DFT results

## VRh [Cmmm]
HSE06 hybrid DFT results
mean density of states in a window of roughly ±0.2 eV centred on E_F: 0.259 states/eV per atom
Fermi velocity averaged over the Fermi surface: 5.130 10⁵ m/s

## Ga2MoWO8F2 [P-4m2]
DSH results
calculated band gap: 6.7 eV

## C1 Hf3 N2 V1 [I4mm]
r2SCAN meta-GGA results
average volume per atom: 13 Å³ per atom

## Ag5Sn [C2], -1% biaxial strain in the (100) plane
GGA-PBEsol results
remark: without LO-TO splitting
highest Γ-point phonon frequency: 171 cm⁻¹